Computed values

According to r2SCAN, HfVO4 [P2/c] has a density of 7.92 g/cm³, an energy above competing phases of 25 meV/atom and a cohesive energy of 6.93 eV/atom.
According to r2SCAN+rVV10, CdSbAs [No. 5] has a calculated least direct gap of 0.75 eV.
According to r2SCAN+U, NiMnSc$_2$O$_6$ [No. 146] has a calculated least direct gap of 2.78 eV.
At the r2SCAN level, MgCdSi2P4 [I-4] shows a volume of 21 Å³/atom.